- ZrTiGe (space group #129): r2SCAN volume 18.2 Å³/atom
- Rb2CuAuSe4 (space group #136): r2SCAN volume 29.1 Å³/atom